Relaxed structures from a DFT study of Al on Si's site next to Cl on C's site in SiC (P63mc)

They can include metastable forms and reference structures, such as a clean host or a free molecule. Learned potentials proposed many of the starting structures, and made any amorphous part.

A periodic cell (AlC199ClSi199, charge +1, net moment 1 μB), relaxed in DD-r2SCAN (15.1% exact exchange):
400
Lattice="15.3472 0 0 -7.6736 13.291 0 0 0 20.0951" pbc="T T T"
Si -0.001 -0.001 -0.001
Si -3.07 5.317 -0.002
Si 3.069 5.317 -0.002
Si 6.139 5.317 -0.001
Si 9.207 5.317 -0.001
Si -4.605 7.975 0
Si 4.604 7.975 0
Si 7.673 7.975 0
Si -6.14 10.632 0
Si -3.071 10.633 -0.002
Si 3.07 10.633 -0.002
Si 6.139 10.632 0
C -0.001 -0.001 1.882
C 6.139 0 1.88
C 9.208 0 1.88
C 1.536 2.657 1.881
C 4.607 2.66 1.876
C 7.673 2.659 1.881
C 10.739 2.66 1.876
C 13.81 2.657 1.881
C -3.071 5.317 1.882
C -0.001 5.319 1.881
C 3.07 5.317 1.882
C 6.139 5.317 1.883
C 9.207 5.317 1.883
C -4.605 7.975 1.883
C -1.538 7.977 1.876
C 1.537 7.977 1.876
C 4.604 7.975 1.883
C 7.673 7.975 1.884
C -6.14 10.633 1.884
C -3.071 10.633 1.881
C -0.001 10.634 1.88
C 3.07 10.633 1.881
C 6.139 10.633 1.884
C -4.604 13.287 1.877
C 4.603 13.287 1.877
Si -0.001 1.771 2.506
Si 3.077 1.768 2.496
Si 6.14 1.772 2.506
Si 9.206 1.772 2.506
Si 12.269 1.768 2.496
Si -1.536 4.431 2.506
Si 1.535 4.431 2.506
Si 4.605 4.43 2.508
Si 7.673 4.431 2.509
Si 10.742 4.43 2.508
Si -3.07 7.089 2.509
Si -0.001 7.098 2.496
Si 3.069 7.089 2.509
Si 6.138 7.089 2.511
Si 9.208 7.089 2.511
Si -4.605 9.747 2.51
Si -1.536 9.749 2.506
Si 1.535 9.748 2.506
Si 4.604 9.747 2.51
Si 7.673 9.746 2.511
Si -6.139 12.404 2.509
Si -3.069 12.404 2.506
Si -0.001 12.405 2.506
Si 3.068 12.404 2.506
Si 6.138 12.404 2.509
C -0.001 1.772 4.4
C 3.089 1.76 4.377
C 6.143 1.771 4.396
C 9.203 1.771 4.396
C 12.257 1.761 4.377
C -1.535 4.43 4.399
C 1.534 4.43 4.399
C 4.605 4.429 4.399
C 7.673 4.43 4.401
C 10.741 4.429 4.399
C -3.07 7.089 4.401
C -0.001 7.112 4.376
C 3.068 7.089 4.401
C 6.138 7.089 4.402
C 9.208 7.089 4.402
C -4.604 9.747 4.401
C 4.603 9.747 4.401
C 7.673 9.747 4.402
C -1.536 9.752 4.396
C 1.535 9.752 4.396
C -6.138 12.405 4.402
C -3.066 12.402 4.397
C -0.001 12.406 4.396
C 3.065 12.402 4.397
C 6.137 12.405 4.402
Si -0.001 -0.001 5.018
Si 6.141 -0.001 5.016
Si 9.206 -0.001 5.016
Si 1.566 2.64 4.991
Si 13.78 2.64 4.991
Si 4.613 2.655 5.013
Si 7.673 2.658 5.017
Si 10.733 2.655 5.013
Si 3.071 5.316 5.017
Si 6.139 5.317 5.019
Si 9.207 5.317 5.019
Si 12.275 5.316 5.017
Si -0.001 5.355 4.994
Si -4.605 7.975 5.021
Si -1.537 7.984 5.016
Si 1.536 7.984 5.016
Si 4.603 7.975 5.021
Si 7.673 7.974 5.021
Si -6.139 10.631 5.02
Si -3.069 10.633 5.018
Si -0.001 10.636 5.015
Si 3.067 10.633 5.018
Si 6.138 10.631 5.02
Si -4.597 13.285 5.014
Si 4.596 13.285 5.014
C -0.001 0.001 6.914
C 1.627 2.604 6.863
C 13.719 2.604 6.863
C 4.625 2.655 6.903
C 7.673 2.657 6.903
C 10.721 2.655 6.903
C 3.07 5.314 6.907
C 6.139 5.317 6.906
C 9.207 5.317 6.906
C 12.276 5.314 6.907
C -0.001 5.424 6.863
C -4.605 7.975 6.908
C -1.543 7.994 6.902
C 1.542 7.994 6.902
C 4.604 7.975 6.908
C 7.673 7.974 6.906
C -6.139 10.631 6.907
C -3.068 10.633 6.903
C -0.001 10.64 6.898
C 3.067 10.633 6.903
C 6.138 10.631 6.907
C -4.592 13.274 6.904
C -1.532 13.29 6.903
C 1.53 13.29 6.903
C 4.591 13.274 6.904
Al -0.001 3.546 7.17
Si 1.556 0.877 7.506
Si 4.612 0.881 7.526
Si 7.673 0.886 7.53
Si 10.734 0.881 7.526
Si 13.79 0.877 7.506
Si 3.087 3.531 7.505
Si 6.147 3.545 7.527
Si 9.199 3.545 7.527
Si 12.259 3.531 7.505
Si -1.535 6.222 7.511
Si 1.534 6.222 7.511
Si 4.605 6.203 7.532
Si 7.673 6.204 7.532
Si 10.741 6.203 7.532
Si -3.072 8.868 7.534
Si -0.001 8.872 7.525
Si 3.071 8.868 7.534
Si 6.139 8.858 7.533
Si 9.207 8.858 7.533
Si -4.599 11.509 7.528
Si -1.534 11.519 7.53
Si 1.533 11.519 7.53
Si 4.598 11.509 7.528
Si 7.673 11.515 7.532
C 1.549 0.855 9.422
C 4.61 0.882 9.425
C 7.673 0.887 9.425
C 10.736 0.882 9.425
C 13.797 0.855 9.422
C 3.096 3.541 9.421
C 6.149 3.549 9.422
C 9.197 3.549 9.422
C 12.25 3.541 9.421
C -1.579 6.228 9.405
C 1.578 6.228 9.405
C 4.606 6.201 9.426
C 7.673 6.204 9.425
C 10.74 6.201 9.426
C -3.077 8.873 9.426
C -0.001 8.884 9.415
C 3.076 8.873 9.426
C 6.14 8.858 9.425
C 9.206 8.858 9.425
C -4.603 11.506 9.422
C -1.536 11.522 9.424
C 1.535 11.522 9.424
C 4.602 11.506 9.422
C 7.673 11.516 9.426
Cl -0.001 3.549 9.46
Si 7.673 2.656 10.048
Si 6.142 5.321 10.048
Si 9.204 5.321 10.048
Si -4.604 7.978 10.047
Si 4.603 7.978 10.047
Si 7.673 7.974 10.047
Si -3.067 10.632 10.049
Si -0.001 10.643 10.046
Si 3.066 10.632 10.049
Si 6.138 10.625 10.048
Si 9.209 10.625 10.048
Si -1.528 13.286 10.048
Si 1.527 13.286 10.048
Si 4.65 2.65 10.051
Si 10.696 2.65 10.051
Si 3.08 5.327 10.054
Si 12.266 5.327 10.054
Si -1.535 8.01 10.061
Si 1.534 8.01 10.061
Si -4.572 13.251 10.051
Si 4.571 13.251 10.051
Si 7.673 13.27 10.057
Si 1.824 2.486 10.163
Si 13.521 2.486 10.163
Si -0.001 5.909 10.261
C 6.14 0 11.933
C 9.206 0 11.933
C 4.611 2.656 11.935
C 7.673 2.659 11.932
C 10.735 2.656 11.935
C -3.071 5.318 11.932
C 3.07 5.318 11.932
C 6.139 5.316 11.931
C 9.207 5.316 11.931
C -1.552 7.992 11.948
C 1.551 7.992 11.948
C 4.607 7.975 11.931
C 7.673 7.974 11.931
C 10.739 7.975 11.931
C -6.139 10.631 11.931
C -3.071 10.637 11.933
C -0.001 10.635 11.933
C 3.07 10.637 11.933
C 6.138 10.631 11.931
C -4.599 13.286 11.935
C 4.598 13.286 11.935
C 7.673 13.285 11.932
C 1.55 2.645 11.955
C 13.796 2.645 11.955
C -0.001 5.311 11.989
Si -0.001 1.75 12.573
Si 3.103 1.752 12.597
Si 6.147 1.769 12.568
Si 9.199 1.769 12.568
Si 12.243 1.752 12.597
Si -1.548 4.439 12.575
Si 1.547 4.439 12.575
Si 4.61 4.433 12.566
Si 7.673 4.431 12.563
Si 10.736 4.433 12.566
Si -3.076 7.099 12.569
Si -0.001 7.127 12.57
Si 3.074 7.099 12.569
Si 6.14 7.09 12.562
Si 9.206 7.09 12.562
Si -4.603 9.746 12.563
Si 4.602 9.746 12.563
Si 7.673 9.744 12.562
Si -1.54 9.757 12.571
Si 1.539 9.757 12.571
Si -6.135 12.395 12.566
Si -3.062 12.4 12.568
Si -0.001 12.404 12.565
Si 3.061 12.4 12.568
Si 6.134 12.395 12.566
C -0.001 1.773 14.449
C 6.139 7.089 14.45
C 9.208 7.089 14.45
C 7.673 9.747 14.45
C 3.074 1.769 14.465
C 6.14 1.772 14.453
C 9.206 1.772 14.453
C 12.273 1.769 14.465
C -1.538 4.429 14.453
C 1.537 4.429 14.453
C 4.604 4.43 14.452
C 7.673 4.431 14.451
C 10.742 4.43 14.452
C -3.071 7.088 14.455
C -0.001 7.1 14.461
C 3.069 7.088 14.455
C -4.604 9.747 14.451
C 4.603 9.747 14.451
C -1.535 9.752 14.457
C 1.534 9.752 14.457
C -6.139 12.405 14.452
C -3.069 12.405 14.454
C -0.001 12.407 14.453
C 3.068 12.405 14.454
C 6.138 12.405 14.452
Si 6.14 0 15.077
Si 9.206 0 15.077
Si -1.537 2.66 15.08
Si 1.536 2.66 15.08
Si 4.61 2.661 15.081
Si 7.673 2.66 15.076
Si 10.736 2.661 15.081
Si -0.001 5.324 15.073
Si 3.073 5.319 15.078
Si 6.14 5.319 15.074
Si 9.206 5.319 15.074
Si 12.273 5.319 15.078
Si -1.536 7.98 15.079
Si 1.535 7.98 15.079
Si 4.605 7.975 15.075
Si 7.673 7.974 15.073
Si 10.741 7.975 15.075
Si -3.07 10.633 15.077
Si -0.001 10.636 15.078
Si 3.069 10.633 15.077
Si 6.138 10.63 15.074
Si 9.208 10.63 15.074
Si -4.602 13.285 15.082
Si 4.601 13.285 15.082
Si 7.673 13.287 15.076
C -0.001 0 16.955
C 3.069 -0.001 16.959
C 6.138 0 16.957
C 9.208 0 16.957
C 12.277 -0.001 16.959
C -1.535 2.658 16.956
C 1.534 2.658 16.956
C 4.605 2.659 16.958
C 7.673 2.659 16.956
C 10.741 2.659 16.958
C -3.07 5.317 16.957
C -0.001 5.317 16.954
C 3.069 5.317 16.957
C 6.139 5.317 16.955
C 9.208 5.317 16.955
C -4.606 7.975 16.956
C -1.537 7.977 16.959
C 1.536 7.977 16.959
C 4.605 7.975 16.956
C 7.673 7.975 16.955
C -6.14 10.633 16.955
C -3.071 10.634 16.957
C -0.001 10.634 16.958
C 3.07 10.634 16.957
C 6.139 10.633 16.955
Si 1.534 0.885 17.586
Si 4.605 0.886 17.586
Si 7.673 0.887 17.586
Si 10.741 0.886 17.586
Si 13.812 0.885 17.586
Si -0.001 3.546 17.586
Si 3.07 3.546 17.586
Si 6.14 3.546 17.586
Si 9.206 3.546 17.586
Si 12.276 3.546 17.586
Si -1.536 6.204 17.585
Si 1.535 6.204 17.585
Si 4.605 6.204 17.586
Si 7.673 6.204 17.585
Si 10.741 6.204 17.586
Si -3.072 8.862 17.586
Si -0.001 8.862 17.586
Si 3.071 8.862 17.586
Si 6.139 8.86 17.585
Si 9.207 8.86 17.585
Si -4.605 11.517 17.586
Si -1.536 11.519 17.586
Si 1.535 11.519 17.586
Si 4.604 11.517 17.586
Si 7.673 11.518 17.585
C 1.534 0.886 19.473
C 4.604 0.886 19.473
C 7.673 0.887 19.473
C 10.743 0.886 19.473
C 13.812 0.886 19.473
C -0.001 3.545 19.473
C 3.069 3.545 19.473
C 6.139 3.546 19.472
C 9.207 3.546 19.472
C 12.277 3.545 19.473
C -1.535 6.203 19.472
C 1.534 6.203 19.472
C 4.604 6.203 19.474
C 7.673 6.203 19.473
C 10.742 6.203 19.474
C -3.072 8.862 19.473
C -0.001 8.861 19.473
C 3.071 8.862 19.473
C 6.139 8.861 19.474
C 9.207 8.861 19.474
C -4.606 11.518 19.473
C -1.536 11.519 19.473
C 1.535 11.519 19.473
C 4.605 11.518 19.473
C 7.673 11.519 19.473
Si 6.138 0 20.093
Si 9.208 0 20.093
Si -1.535 2.658 20.093
Si 1.534 2.658 20.093
Si 4.605 2.659 20.091
Si 7.673 2.659 20.093
Si 10.741 2.659 20.091
Si -0.001 5.318 20.093
Si -1.537 7.976 20.091
Si 1.536 7.976 20.091
Si -0.001 10.633 20.093
Si -4.605 13.289 20.091
Si 4.604 13.289 20.091

A periodic cell (AlC199ClSi199), relaxed in DD-r2SCAN (15.1% exact exchange):
400
Lattice="15.3472 0 0 -7.6736 13.291 0 0 0 20.0951" pbc="T T T"
Si -0.001 -0.001 -0.001
Si 6.139 5.318 -0.001
Si 9.207 5.318 -0.001
Si -4.605 7.975 -0.001
Si 4.604 7.975 -0.001
Si 7.673 7.975 0
Si -6.14 10.632 0
Si -3.071 10.632 -0.002
Si 3.07 10.632 -0.002
Si 6.139 10.632 0
C -0.001 -0.001 1.883
C 6.138 0 1.88
C 9.208 0 1.88
C 1.536 2.657 1.881
C 4.607 2.659 1.876
C 7.673 2.659 1.88
C 10.739 2.659 1.876
C 13.81 2.657 1.881
C -3.071 5.317 1.881
C -0.001 5.318 1.88
C 3.07 5.317 1.881
C 6.139 5.317 1.882
C 9.207 5.317 1.882
C -4.605 7.975 1.883
C -1.538 7.977 1.876
C 1.537 7.977 1.876
C 4.604 7.975 1.883
C 7.673 7.974 1.884
C -6.14 10.632 1.884
C -3.071 10.632 1.881
C -0.001 10.634 1.88
C 3.07 10.632 1.881
C 6.139 10.632 1.884
C -4.604 13.287 1.877
C 4.603 13.287 1.877
Si -0.001 1.771 2.508
Si 3.076 1.768 2.498
Si 6.14 1.772 2.507
Si 9.206 1.772 2.507
Si 12.27 1.768 2.498
Si -1.535 4.431 2.508
Si 1.534 4.431 2.508
Si 4.604 4.43 2.508
Si 7.673 4.431 2.51
Si 10.742 4.43 2.508
Si -3.07 7.089 2.51
Si -0.001 7.097 2.498
Si 3.068 7.089 2.51
Si 6.138 7.089 2.512
Si 9.208 7.089 2.512
Si -4.604 9.746 2.512
Si -1.536 9.748 2.507
Si 1.535 9.748 2.507
Si 4.603 9.746 2.512
Si 7.673 9.746 2.512
Si -6.139 12.404 2.51
Si -3.069 12.403 2.508
Si -0.001 12.405 2.506
Si 3.068 12.403 2.508
Si 6.138 12.404 2.51
C -0.001 1.771 4.4
C 3.088 1.76 4.378
C 6.143 1.77 4.396
C 9.204 1.77 4.396
C 12.258 1.76 4.378
C -1.535 4.429 4.398
C 1.534 4.429 4.398
C 4.606 4.428 4.397
C 7.673 4.43 4.4
C 10.74 4.428 4.397
C -3.069 7.089 4.4
C -0.001 7.111 4.376
C 3.068 7.089 4.4
C 6.138 7.089 4.403
C 9.208 7.089 4.403
C -4.604 9.746 4.402
C 4.603 9.746 4.402
C 7.673 9.746 4.403
C -1.536 9.751 4.395
C 1.535 9.751 4.395
C -6.138 12.404 4.402
C -3.066 12.402 4.397
C -0.001 12.407 4.394
C 3.065 12.402 4.397
C 6.137 12.404 4.402
Si -0.001 -0.001 5.021
Si 6.141 -0.001 5.017
Si 9.205 -0.001 5.017
Si 1.564 2.641 4.996
Si 13.782 2.641 4.996
Si 4.612 2.655 5.015
Si 7.673 2.658 5.018
Si 10.734 2.655 5.015
Si 3.071 5.315 5.018
Si 6.139 5.316 5.021
Si 9.208 5.316 5.021
Si 12.275 5.315 5.018
Si -0.001 5.353 5
Si -4.603 7.974 5.025
Si -1.536 7.983 5.02
Si 1.535 7.983 5.02
Si 4.602 7.974 5.025
Si 7.673 7.974 5.023
Si -6.139 10.631 5.023
Si -3.068 10.631 5.022
Si -0.001 10.637 5.015
Si 3.066 10.631 5.022
Si 6.137 10.631 5.023
Si -4.597 13.285 5.016
Si 4.596 13.285 5.016
C -0.001 -0.001 6.913
C 6.142 -0.001 6.903
C 9.204 -0.001 6.903
C 1.625 2.603 6.865
C 13.721 2.603 6.865
C 4.625 2.655 6.903
C 7.673 2.657 6.904
C 10.722 2.655 6.903
C 3.072 5.312 6.902
C 6.139 5.316 6.906
C 9.207 5.316 6.906
C 12.274 5.312 6.902
C -0.001 5.421 6.862
C -4.603 7.974 6.909
C -1.542 7.992 6.901
C 1.541 7.992 6.901
C 4.602 7.974 6.909
C 7.673 7.974 6.908
C -3.067 10.632 6.905
C -0.001 10.642 6.893
C 3.066 10.632 6.905
C 6.138 10.63 6.908
C 9.208 10.63 6.908
C -4.592 13.272 6.904
C 4.59 13.272 6.904
Al -0.001 3.547 7.199
Si 1.555 0.876 7.509
Si 4.612 0.881 7.528
Si 7.673 0.885 7.532
Si 10.734 0.881 7.528
Si 13.791 0.876 7.509
Si 3.085 3.532 7.508
Si 6.147 3.545 7.529
Si 9.199 3.545 7.529
Si 12.261 3.532 7.508
Si -1.536 6.218 7.52
Si 1.535 6.218 7.52
Si 4.602 6.202 7.535
Si 7.673 6.203 7.535
Si 10.744 6.202 7.535
Si -3.066 8.865 7.546
Si -0.001 8.875 7.529
Si 3.065 8.865 7.546
Si 6.137 8.857 7.537
Si 9.209 8.857 7.537
Si -4.597 11.507 7.531
Si -1.533 11.518 7.533
Si 1.532 11.518 7.533
Si 4.596 11.507 7.531
Si 7.673 11.513 7.534
C 1.549 0.851 9.421
C 4.61 0.882 9.425
C 7.673 0.888 9.425
C 10.736 0.882 9.425
C 13.797 0.851 9.421
C 3.096 3.539 9.422
C 6.149 3.548 9.423
C 9.197 3.548 9.423
C 12.25 3.539 9.422
C -1.59 6.215 9.396
C 1.589 6.215 9.396
C 4.607 6.199 9.426
C 7.673 6.202 9.426
C 10.739 6.199 9.426
C -3.065 8.869 9.433
C -0.001 8.907 9.404
C 3.064 8.869 9.433
C 6.138 8.856 9.426
C 9.208 8.856 9.426
C -4.601 11.504 9.424
C -1.538 11.526 9.425
C 1.536 11.526 9.425
C 4.6 11.504 9.424
C 7.673 11.513 9.426
Cl -0.001 3.551 9.478
Si 7.673 2.657 10.049
Si 6.14 5.322 10.048
Si 9.206 5.322 10.048
Si -4.594 7.978 10.047
Si 4.593 7.978 10.047
Si 7.673 7.973 10.047
Si -3.064 10.624 10.049
Si -0.001 10.646 10.045
Si 3.062 10.624 10.049
Si 6.136 10.623 10.048
Si 9.211 10.623 10.048
Si -1.529 13.286 10.049
Si 1.528 13.286 10.049
Si 4.645 2.65 10.052
Si 10.701 2.65 10.052
Si -3.073 5.328 10.051
Si 3.072 5.328 10.051
Si -1.494 7.984 10.083
Si 1.493 7.984 10.083
Si -4.573 13.25 10.051
Si 4.572 13.25 10.051
Si 7.673 13.269 10.056
Si 1.82 2.485 10.162
Si 13.526 2.485 10.162
Si -0.001 6.015 10.306
C 6.14 0.002 11.935
C 9.206 0.002 11.935
C 4.612 2.657 11.936
C 7.673 2.659 11.933
C 10.734 2.657 11.936
C -3.069 5.318 11.933
C 3.068 5.318 11.933
C 6.139 5.316 11.932
C 9.207 5.316 11.932
C 4.61 7.974 11.932
C 7.673 7.974 11.931
C 10.736 7.974 11.932
C -6.139 10.631 11.932
C -3.073 10.642 11.934
C -0.001 10.637 11.935
C 3.071 10.642 11.934
C 6.138 10.631 11.932
C -4.598 13.285 11.936
C 4.597 13.285 11.936
C 7.673 13.285 11.933
C 1.554 2.64 11.956
C 13.792 2.64 11.956
C -0.001 5.283 11.998
C -1.574 8.01 11.966
C 1.573 8.01 11.966
Si -0.001 7.126 12.504
Si -0.001 1.756 12.569
Si 3.102 1.752 12.592
Si 6.146 1.77 12.567
Si 9.2 1.77 12.567
Si 12.244 1.752 12.592
Si -1.539 4.436 12.573
Si 1.538 4.436 12.573
Si 4.606 4.434 12.563
Si 7.673 4.432 12.562
Si 10.74 4.434 12.563
Si -3.075 7.103 12.57
Si 3.074 7.103 12.57
Si 6.139 7.09 12.559
Si 9.207 7.09 12.559
Si -4.6 9.744 12.56
Si 4.599 9.744 12.56
Si 7.673 9.744 12.56
Si -1.544 9.758 12.575
Si 1.543 9.758 12.575
Si -6.135 12.395 12.564
Si -3.063 12.401 12.566
Si -0.001 12.403 12.563
Si 3.062 12.401 12.566
Si 6.133 12.395 12.564
C -0.001 1.773 14.449
C -0.001 7.103 14.442
C 3.074 1.769 14.464
C 6.14 1.773 14.454
C 9.206 1.773 14.454
C 12.272 1.769 14.464
C -1.54 4.428 14.456
C 1.539 4.428 14.456
C 4.605 4.43 14.452
C 7.673 4.431 14.451
C 10.741 4.43 14.452
C -3.072 7.087 14.458
C 3.071 7.087 14.458
C 6.139 7.089 14.45
C 9.207 7.089 14.45
C -4.603 9.747 14.451
C 4.602 9.747 14.451
C 7.673 9.747 14.45
C -1.534 9.757 14.462
C 1.533 9.757 14.462
C -6.139 12.405 14.452
C -3.069 12.407 14.454
C -0.001 12.409 14.454
C 3.068 12.407 14.454
C 6.138 12.405 14.452
Si 6.14 0 15.075
Si 9.206 0 15.075
Si -1.537 2.662 15.077
Si 1.536 2.662 15.077
Si 4.61 2.661 15.079
Si 7.673 2.66 15.074
Si 10.737 2.661 15.079
Si -0.001 5.333 15.06
Si 3.071 5.319 15.077
Si 6.139 5.319 15.072
Si 9.207 5.319 15.072
Si 12.275 5.319 15.077
Si -4.604 7.974 15.073
Si -1.529 7.977 15.068
Si 1.528 7.977 15.068
Si 4.603 7.974 15.073
Si 7.673 7.974 15.071
Si -6.138 10.63 15.072
Si -3.069 10.633 15.076
Si -0.001 10.637 15.079
Si 3.067 10.633 15.076
Si 6.137 10.63 15.072
Si -4.602 13.286 15.08
Si 4.601 13.286 15.08
Si 7.673 13.289 15.074
C -0.001 0 16.955
C 3.068 -0.001 16.959
C 6.138 0.001 16.957
C 9.208 0.001 16.957
C 12.278 -0.001 16.959
C -1.535 2.658 16.957
C 1.534 2.658 16.957
C 4.605 2.659 16.958
C 7.673 2.659 16.956
C 10.742 2.659 16.958
C -3.071 5.316 16.959
C -0.001 5.318 16.95
C 3.07 5.316 16.959
C 6.139 5.318 16.955
C 9.208 5.318 16.955
C -4.606 7.976 16.957
C -1.537 7.977 16.956
C 1.536 7.977 16.956
C 4.605 7.976 16.957
C 7.673 7.975 16.955
C -6.14 10.633 16.955
C -3.071 10.634 16.958
C -0.001 10.636 16.961
C 3.07 10.634 16.958
C 6.139 10.633 16.955
Si 1.534 0.886 17.585
Si 4.604 0.886 17.585
Si 7.673 0.887 17.585
Si 10.742 0.886 17.585
Si 13.812 0.886 17.585
Si -0.001 3.549 17.582
Si 3.069 3.546 17.585
Si 6.139 3.547 17.585
Si 9.207 3.547 17.585
Si 12.277 3.546 17.585
Si -1.534 6.205 17.581
Si 1.533 6.205 17.581
Si 4.604 6.204 17.585
Si 7.673 6.204 17.584
Si 10.742 6.204 17.585
Si -3.07 8.861 17.583
Si -0.001 8.861 17.583
Si 3.069 8.861 17.583
Si 6.139 8.86 17.585
Si 9.208 8.86 17.585
Si -4.605 11.517 17.586
Si -1.536 11.519 17.586
Si 1.535 11.519 17.586
Si 4.604 11.517 17.586
Si 7.673 11.518 17.584
C 1.534 0.886 19.473
C 4.603 0.886 19.473
C 7.673 0.887 19.473
C 10.743 0.886 19.473
C 13.812 0.886 19.473
C -0.001 3.545 19.471
C 3.069 3.544 19.473
C 6.139 3.546 19.472
C 9.207 3.546 19.472
C 12.277 3.544 19.473
C -1.535 6.203 19.471
C 1.534 6.203 19.471
C 4.604 6.203 19.474
C 7.673 6.203 19.473
C 10.742 6.203 19.474
C -3.072 8.861 19.472
C -0.001 8.861 19.472
C 3.071 8.861 19.472
C 6.139 8.861 19.474
C 9.207 8.861 19.474
C -4.606 11.518 19.473
C -1.536 11.519 19.474
C 1.535 11.519 19.474
C 4.605 11.518 19.473
C 7.673 11.519 19.473
Si 6.138 0 20.093
Si 9.208 0 20.093
Si -1.535 2.659 20.093
Si 1.534 2.659 20.093
Si 4.605 2.659 20.091
Si 7.673 2.659 20.093
Si 10.741 2.659 20.091
Si -3.07 5.318 20.093
Si -0.001 5.318 20.092
Si 3.069 5.318 20.093
Si -1.537 7.976 20.09
Si 1.536 7.976 20.09
Si -0.001 10.633 20.092
Si -4.605 13.289 20.091
Si 4.604 13.289 20.091
